Simulation summary

- ZnIn2Ga8 (P4/mmm): DFT (r2SCAN) imaginary part of the interband dielectric function at 3 eV 7.5, imaginary part of the interband dielectric function at 5 eV 1.9
- La2PtGe (P21/m): DFT (r2SCAN) imaginary part of the interband dielectric function at 3 eV 9.3, imaginary part of the interband dielectric function at 5 eV 9.4
- Sc2PtZn (P4/mmm): DFT (r2SCAN) imaginary part of the interband dielectric function at 3 eV 7.5, imaginary part of the interband dielectric function at 5 eV 13
- Cu3Zn (I4/mmm): DFT (r2SCAN) imaginary part of the interband dielectric function at 3 eV 6.0, imaginary part of the interband dielectric function at 5 eV 6.0
- AgAu2Al2 (P-1): DFT (r2SCAN) imaginary part of the interband dielectric function at 0.5 eV 69, imaginary part of the interband dielectric function at 0.75 eV 49, imaginary part of the interband dielectric function at 1 eV 41, imaginary part of the interband dielectric function at 1.25 eV 33, imaginary part of the interband dielectric function at 1.5 eV 28, imaginary part of the interband dielectric function at 2 eV 24
- CaLaPt10 (Pmmm): DFT (r2SCAN) imaginary part of the interband dielectric function at 0.5 eV 83, imaginary part of the interband dielectric function at 0.75 eV 47, imaginary part of the interband dielectric function at 1 eV 52, imaginary part of the interband dielectric function at 1.25 eV 39, imaginary part of the interband dielectric function at 1.5 eV 30, imaginary part of the interband dielectric function at 2 eV 22
- La3CuZn3 (Imm2): DFT (r2SCAN) imaginary part of the interband dielectric function at 3 eV 6.8, imaginary part of the interband dielectric function at 5 eV 7.0
- HfZr2Ir2PdAl3 (Amm2): DFT (r2SCAN) imaginary part of the interband dielectric function at 0.5 eV 49, imaginary part of the interband dielectric function at 0.75 eV 21, imaginary part of the interband dielectric function at 1 eV 22, imaginary part of the interband dielectric function at 1.25 eV 27, imaginary part of the interband dielectric function at 1.5 eV 27, imaginary part of the interband dielectric function at 2 eV 26
- Ta4AuGaC2 (P-6m2): DFT (r2SCAN) imaginary part of the interband dielectric function at 3 eV 16, imaginary part of the interband dielectric function at 5 eV 8.8
- Mg6AgZn5 (Cmmm): DFT (r2SCAN) imaginary part of the interband dielectric function at 3 eV 5.8, imaginary part of the interband dielectric function at 5 eV 1.5
- LaIr3Si2 (P6/mmm): DFT (r2SCAN) imaginary part of the interband dielectric function at 3 eV 8.9, imaginary part of the interband dielectric function at 5 eV 7.5
- Mg4Ag2Al (R-3m): DFT (r2SCAN) imaginary part of the interband dielectric function at 3 eV 7.6, imaginary part of the interband dielectric function at 5 eV 1.5